First-principles data

GeO (space group Cmc2$_{1}$, No. 36) (under 1 GPa pressure) was studied in GLLB-SC, where its conduction-band effective mass equals 0.39 m_0. A sheet of SbNbC2 (+1.2% uniaxial strain in its plane, at right angles to a shortest lattice vector) was studied in LDA, where its conduction-band effective mass equals 0.27 m_0. Within r2SCAN, BaZrTi$_{2}$O$_{7}$ (space group Imma, No. 74) is found to have a conduction-band effective mass of 0.89 m_0. Within WC, RbLiH$_{2}$ (space group P4/mmm, No. 123) is found to have a conduction-band effective mass of 0.58 m_0.